With PBEsol ΔSCF on r²SCAN+rVV10 geometries, we obtain for an Al atom (in C4H13AlN; bonded to 2 H and N, and to 2 O of the surface) of the adsorbed product of the step O-H* + AlH3(NEtMe2) → O-AlH2(NEtMe2)* + H2 on hydroxylated α-Al₂O₃(0001) (15.3 bridging OH/nm²) (surface coverage 0.73 nm⁻²) (remark: its lab check passed, but had no case like this; the product may have lower forms) a core-level Al 2p3/2 binding-energy shift (relative to the substrate's own line) of -0.09 eV.